Computed values

Q: What does PET-MAD-S 1.6 (machine-learned potential) give for PbSnZnCdAs4 in #82?
A: The K_0 is 54 GPa.

Task: estimate the PBEsol result for BiIn2IrO8 in #65 (remark: not the ground state).
Answer: K_0 161 GPa

Q: What does SevenNet-0 (machine-learned potential) give for Zn3AuMg2 in #166?
A: The K_0 is 77 GPa.

Task: estimate the MACE-MPA-0 (machine-learned potential) result for Zn2PtPd2O8 in #12.
Answer: K_0 119 GPa

Q: What does SevenNet-0 (machine-learned potential) give for ordered In0.5Al0.5S in #12?
A: The K_0 is 12 GPa.

Task: estimate the PBEsol result for SnCsTe2S in #2.
Answer: K_0 13 GPa

Task: estimate the PBEsol result for half-Heusler MnPtSn in F-43m.
Answer: K_0 120 GPa

Task: estimate the PET-OMAD-S (machine-learned potential) result for YTi2Rh2 in I4/mmm.
Answer: K_0 127 GPa

Q: What does PET-OMat-S+D3(BJ) (machine-learned potential) give for InGa3S4 in Cm?
A: The K_0 is 33 GPa.

Q: What does PBEsol give for Sr3Mg2 in P4/mmm?
A: The K_0 is 18 GPa.

Q: What does PBEsol give for In3Au2PtY3 in #189?
A: The K_0 is 100 GPa.

Task: estimate the r2SCAN result for Lu2S2Te in Immm.
Answer: K_0 54 GPa

Task: estimate the r2SCAN result for Zn4Ca3 in #71.
Answer: K_0 35 GPa

Q: What does PBEsol give for Hf3SiN in #63?
A: The K_0 is 187 GPa.

Task: estimate the PBEsol result for Pt3Ti3Ge2Si in #44.
Answer: K_0 171 GPa

Q: What does r2SCAN give for MoBa3O6 in #148?
A: The K_0 is 87 GPa.